Within DFT-LDA, FePt3 [Pmmm] is found to have a total magnetic moment per atom of 0.9 μB/atom. Experiment gives FePt3 (disordered fcc, Fm-3m) a saturation moment per atom of 1 μB (disordered by cold working, low temperature).
Within PBE+U, a (11-20)-oriented LiNiOS surface [R3m] (9.1 Å film) (remark: doubtful: it includes the strain energy of another functional's geometry) is found to have a surface energy σ of 0.3 J/m².